Calculations on O vacancy in PdSe2O5 (space group C2/c) (site 8f at 0.13 0.23 0.13, in equilibrium with the phases into which the crystal would decompose) with r2SCAN+rVV10 with HSE06 band edges (remark: further charges may be stable) yield a formation energy with Fermi level in mid gap of 0.65 eV. With r2SCAN with HSE06 band edges, we obtain for the O self-interstitial in Al2Ca3O6 (space group I4/mmm) (in the growth that favours it most) (remark: further charges may be stable) a formation energy with Fermi level in mid gap of -1.53 eV. Calculations on interstitial O in BaSn(PO4)2 (space group C2/m) (in the growth that favours it most) with r2SCAN with HSE06 band edges yield a formation energy with Fermi level in mid gap of 3.67 eV. Calculations on Sr vacancy in Ba5SrO6 (space group C2/m) (in the growth that favours it most) with r2SCAN with HSE06 band edges (remark: further charges may be stable) yield a formation energy with Fermi level in mid gap of 0.26 eV.